Calculated properties

[r2SCAN0] orthorhombic YF3 (Pnma): net magnetization = 0.0 μB per atom
[r2SCAN] Ruddlesden–Popper NaLaTiO4: net magnetization = 0.0 μB per atom
[r2SCAN] Sc6WO12 (R-3): net magnetization = 0.0 μB per atom
[r2SCAN+U] NaNi2InF8 (C2/m) (remark: the magnetic order is undecided): net magnetization = 0.3 μB per atom